Computed values

Li4AgBr5 (I4/mmm) (at 2 GPa) was studied in PBEsol, where its average electron effective mass equals 0.38 m_e.